Computed values

[hybrid DFT (HSE06)] Hf2Ti3Nb3C4 in P3m1, trigonal: mean density of states in a window of roughly ±0.4 eV centred on E_F = 0.510 states/eV per atom
[DFT (PBEsol)] Y2PdAs2 in P63mc: incompressibility = 97 GPa
[AM05] In3Ga2AsSb4(1 0 0) surface in Imm2, orthorhombic, t_film = 6.7 Å: electron affinity χ = 4.3 eV
[hybrid DFT (HSE06)] RuAgO4 in C2/c, monoclinic, neutral He interstitial, 24-atom simulation cell, with respect to the elemental phases (remark: doubtful: it includes the strain energy of another functional's geometry): ΔE_f = 1.0 eV
[HSEsol] LaAg2Si2 in I4/mmm: computed band-gap energy = 0.0 eV
[DFT (PBEsol)] PbRuTeO6 in P312, trigonal, neutral Pb self-interstitial, 27-atom supercell: net spin magnetic moment per cell = 4 μ_B, maximum atom-resolved spin moment = 1.011 μ_B
[DFT (r2SCAN)] SrTl3 in Pm-3m, (111) surface, 16.9 Å film (remark: doubtful: the cells may differ in a second way, such as a distortion that only some of them made, so their differences needn't come from the stated change): mean nearest-neighbor separation = 3.389 Å, film thickness (nucleus to nucleus) = 14.55 Å, shortest interatomic contact = 3.360 Å
[mBEEF] Au2Ag in Pnma, orthorhombic, neutral antisite Au on the Ag sublattice, Au-rich case, periodic cell with 24 atoms (remark: doubtful: it includes the strain energy of another functional's geometry): ΔE_f = 0.0 eV